Computed values

formula; space group; system; method; E_strain [meV per atom]; mean biaxial stress (tension positive) [GPa]
Ag4Al3; I4mm; +2.4% biaxial strain in the (001) plane, other dimensions held; EAM (force field); 11.01; 3.985